Calculated properties

Within LAK on r²SCAN geometries, a Zn atom (neighbours O at 1.89, 2.00, 2.00 and 2.11 Å; nearest metal Ga at 3.11 Å; 5.13 Å from the defect) at an O vacancy holding one H (charge 0; as H on metal; the missing O was bonded to 3 Ga; nearest metals Ga at 2.2 Å, Ga at 2.3 Å, Ga at 2.4 Å, Ga at 2.7 Å and Zn at 3.0 Å) in non-crystalline Ga-Zn oxide of metal composition Ga:Zn = 2:1 (remark: a learned potential made the glass; this form is never the stable one in HSE06) is found to have an integrated s spin density within the atom's PAW sphere of 0.004 electrons, a l = 1 projected spin population in the atom's PAW augmentation sphere of 0.002 electrons and a local d spin magnetization in the PAW sphere of 0.001 electrons. Within r²SCAN with semicore states, an In atom (bonded to 4 O at 2.05 to 2.15 Å) in non-crystalline In-Ga oxide of metal composition In:Ga = 1:2 (defect-free, quenched sample 8) (remark: such values missed their lab check, which had only other elements; a learned potential made the glass) is found to have a ¹¹⁵In nuclear quadrupole coupling constant (C_Q) of 304 MHz. N on O's site with added H near the interface of amorphous HfO2 on amorphous In2O3 (5.5 Å into the amorphous In2O3 from interface 1) was studied in TASK (remark: one site in one model; one charge is only metastable; the glass itself may hold the carrier; the passivant doesn't stay bonded at the defect; a nearby site is lower; a lower state of another sort isn't counted; includes a wider rearrangement of the stack; an unsure charge correction; the same calculation in HSE06 missed its lab check), where its +5/+4 trap level above the valence band edge of amorphous In$_2$O$_3$ equals 2.41 eV. Within r²SCAN+rVV10, the reaction In-O + CH3OH → In-OCH3 + H-O of one molecule with one In-O bond in In$_2$O$_3$ (amorphous) (mean over 3 typical bonds) (remark: this method missed its lab check on reaction energies; a learned potential made the glass; the search is unsure in glasses with a metal; many such bonds gave no path; at some sites the attacked bond doesn't fully break; at some sites it includes a lasting rearrangement of the glass) is found to have an energy of reaction from the separated gas molecule and glass, negative when energetically favored of 3.03 eV. oxygen-modified NiSi(010) (initially bare, 10.6 adsorbed O/nm², Pnma indexing with b as the smallest lattice constant) (1.13 nm² cell) was studied in r²SCAN+rVV10 (remark: a rebuilt layer, which a real surface needn't reach; the starting surface has a lower form), where its work function equals 5.95 eV and its Δφ vs. the unmodified surface equals 1.17 eV. Within rev-vdW-DF2, the band of the Si-H stretch of SiH bonded to three Si (one mode per cell) at the reacting site after the step Si2H6(g) → SiH3* + SiH3* (at two bonded surface atoms (bare Si and bare Ge)) on otherwise H-covered Si(110) (1.3 nm² cell) (remark: the product may have lower forms) is found to have a harmonic vibrational frequency of 2096 cm^-1. Within PBEsol on r²SCAN geometries, Co_i in amorphous La$_2$O$_3$ (mean over cells' lowest sites) (remark: not checked against measurements; a learned potential made the glass; this method may prefer other sites) is found to have a (1+/2+) level relative to the valence band maximum of 1.16 eV. the gas-phase protolysis WH2Cp2 + HN(CH3)2 → WH(N(CH3)2)Cp2 + H2 was studied in transition-state theory with Eckart tunneling on ωB97M-V//ωB97X-D3(BJ) (remark: this method missed its lab check on rates), where its log10(k$_∞$/k$_{coll}$) at 100 °C equals -43.2, its log10(k$_∞$/k$_{coll}$) at 200 °C equals -35.2, its log10(k$_∞$/k$_{coll}$) at 300 °C equals -30.0 and its log10(k$_∞$/k$_{coll}$) at 400 °C equals -26.3. Within HSE06 on r²SCAN geometries, a Ga atom (bonded to 5 O; 3.71 Å from the defect) at an O vacancy holding two H (charge 0; as two H on metals; the missing O was bonded to 1 In and 2 Ga; nearest metals Ga at 2.0 Å, In at 2.0 Å, Ga at 2.4 Å, Ga at 3.0 Å and Ga at 3.2 Å) in amorphous In-Ga oxide (In:Ga = 1:5) (remark: such values missed their lab check; a learned potential made the glass) is found to have a ⁷¹Ga C_Q of -23.5 MHz. Within collision-limit rate theory on PW6B95-D3(BJ)//ωB97X-D3(BJ), gas-phase ligand exchange between HfH$_3$Cl and SiH$_4$ to form HfH$_4$ and SiH$_3$Cl (remark: not checked against measurements; no saddle was found, and the real rate may be far lower) is found to have a decadic logarithm of an upper limit on the reaction rate constant in cm³ per molecule per second at 100 °C in the high-pressure limit of -29.1, a decadic logarithm of an upper limit on the reaction rate constant in cm³ per molecule per second at 200 °C in the high-pressure limit of -24.9, a decadic logarithm of an upper limit on the reaction rate constant in cm³ per molecule per second at 300 °C in the high-pressure limit of -22.2 and a decadic logarithm of an upper limit on the reaction rate constant in cm³ per molecule per second at 400 °C in the high-pressure limit of -20.3. $\mathrm{Co_{i}}$ in C-type yttria (with the pure elements as reservoirs) was studied in rev-vdW-DF2 with HSE06 band edges (remark: a lower state may be missing; not checked against measurements), where its defect formation energy with E$_F$ halfway between the VBM and CBM equals 2.70 eV and its q minimizing the formation energy E$_f$(q) at E$_F$ = E$_g$/2 above the VBM equals 1 e. Within G0W0@ωB97X-D3(BJ)//ωB97X-D3(BJ), gaseous SeCl(NMe2) (name: chloro(dimethylamido)selenium) is found to have a BE of occupied level 1 (levels counted from the highest, degeneracies grouped) of 8.9 eV, a BE of occupied level 2 (levels counted from the highest, degeneracies grouped) of 9.7 eV, a BE of occupied level 3 (levels counted from the highest, degeneracies grouped) of 11.3 eV, a BE of occupied level 4 (levels counted from the highest, degeneracies grouped) of 12.0 eV, a BE of occupied level 5 (levels counted from the highest, degeneracies grouped) of 12.6 eV and a BE of occupied level 6 (levels counted from the highest, degeneracies grouped) of 13.8 eV. Within PBEsol on HSE06 geometries, the $\mathrm{Mg_{Hf}}$-$\mathrm{Cu_{i}}$ complex in monoclinic hafnia in P2$_1$/c, No. 14 (charge 0, spin 1/2, about C1 symmetry, nucleus: Hf with 7 O at 2.07 to 2.22 Å and 1 Cu at 2.65 Å, 2.65 Å from the atom with the most spin) is found to have a N↑ − N↓ in the atom's Voronoi cell of -0.004 electrons. Within RPBE//rev-vdW-DF2, MoO$_2$F$_2$* → MoO$_2$F* + F* on Mo(110) precovered with 10.7 CO/nm² (1.12 nm² cell) (remark: the barrier may be too high, as the path starts above the reactants' lowest state; the layer rearranges into a higher form than its reference, and a lower one may exist; any barrier to entering the layer is left out) is found to have an apparent activation barrier, referenced to the gas-phase reactant of 1.83 eV. Within DFT (r2SCAN), polar orthorhombic (Pca21) HfO2 with Sc on 9.38% of the cation sites and V on 9.38% of the cation sites (stress-free, one quasi-random Hf26Sc3V3O64 cell, lowest unconstrained path found for polarization reversal in 32 formula units) (remark: not checked against measurements) is found to have a ferroelectric switching barrier of 23.5 meV per formula unit. Y diffusion via vacancies in TaN (tantalum mononitride) in P$\bar{6}$m2, No. 187 (on Ta's site, paired with a vacancy of Ta) was studied in DFT (r2SCAN) (remark: not checked against measurements), where its solute–vacancy binding enthalpy at 0 K (positive when the pair is bound) equals 0.95 eV. Cleavage on the (111) plane of BN in F-43m (cut between atomic planes 1.56 Å apart, with B outermost on one side and N on the other) was studied in DFT (r2SCAN), where its rigid decohesion energy at an opening of 0.15 Å equals 0.539 J/m^2, its rigid decohesion energy at an opening of 0.3 Å equals 1.729 J/m^2, its rigid decohesion energy at an opening of 0.45 Å equals 3.174 J/m^2, its rigid decohesion energy at an opening of 0.5 Å equals 3.674 J/m^2, its rigid decohesion energy at an opening of 0.6 Å equals 4.670 J/m^2 and its rigid decohesion energy at an opening of 0.8 Å equals 6.570 J/m^2. A surface In atom (bonded to 3 As, and to I of the adsorbate; 0.3 Å below the adsorbate-free surface's top heavy atom) beside reacted SiH2I2 (split into H2ISi (on As) and I (on In)) on clean In$_{0.5}$Ga$_{0.5}$As(110) slab (coverage 0.69 per nm²) was studied in HSE06 ΔSCF on r²SCAN+rVV10 geometries (remark: its lab check passed, but had no case like this; the alloy is an ordered stand-in; other products may be lower), where its In 3d5/2 CLS relative to the substrate component equals 0.23 eV. One impact of a neutral 25 eV Kr atom on siloxane-terminated bare α-quartz SiO$_2$(0001) (incident along the normal, aimed at a point 0.1 Å from the highest Si atom, on a line that passes 1.57 Å from O at the top and 1.51 Å from O 0.1 Å below the top, slab at 0 K, at the moment of the greatest force on the projectile) was studied in DFT (r2SCAN) (remark: not checked against measurements; one trajectory, not a mean), where its potential energy U, with U = 0 for the slab at rest and the projectile infinitely far away equals 13.18 eV. 2D HfOCl$_2$ (monolayer, NbOI$_2$ prototype) (relaxed from a polar start) was studied in DFT (PBEsol) (remark: the same calculation in r2SCAN+rVV10 missed its lab check; it has no polar well), where its polar displacement of the metal atoms along the metal–oxygen chains equals 0.000 Å. Within r²SCAN + T-matrix and Boltzmann transport, B on Zn's site in ZnInGaO4 in R3m (ordered model, charge +1, no free-carrier scattering, 1e20 defects/cm³) (remark: this method missed its lab check on dopants that give free carriers; the real, disordered material conducts heat much less well) is found to have a ⟨τ$_{ph}$-def⁻¹⟩ at 1.5 THz (mass difference only) of 0.32 ns⁻¹. CH3 adsorbed on Al/Ni-terminated NiAl(110) precovered with 3.2 PF3 per nm² (0.94 nm² cell) was studied in optB88-vdW//rev-vdW-DF2 (remark: the same calculation in rev-vdW-DF2 missed its lab check on clean surfaces), where its binding energy to the surface (negative if bound) equals -1.68 eV and its change in adsorption energy relative to the clean surface (positive = weaker binding) equals -0.09 eV. An O atom (neighbours Ga at 1.82 Å (which has 4 O), Ga at 1.85 Å (5 O), In at 2.22 Å (6 O)) in amorphous 2:3:1 indium-gallium-zinc oxide (defect-free, quenched sample 3) was studied in LAK ΔSCF on r²SCAN geometries (remark: not checked against measurements; a learned potential made the glass), where its O 1s core-level shift (CLS) from the mean O binding energy in the pristine film equals -0.25 eV. An O atom (neighbours In at 2.16 Å (which has 5 O), In at 2.18 Å (5 O), Zn at 2.22 Å (5 O), In at 2.29 Å (6 O); 2.15 Å from the defect) at an O vacancy (charge +2; the missing O was bonded to 2 In and 1 Zn; nearest metals Zn at 1.7 Å, In at 2.5 Å, In at 2.6 Å, In at 3.4 Å and In at 3.5 Å) in amorphous 10:1:1 indium-gallium-zinc oxide was studied in r²SCAN ΔSCF (remark: not checked against measurements; a learned potential made the glass; without the cell's charged background, about 0.2 eV higher per unit of positive charge), where its O 1s core-level shift (CLS) from the mean O binding energy in the pristine film equals 0.46 eV.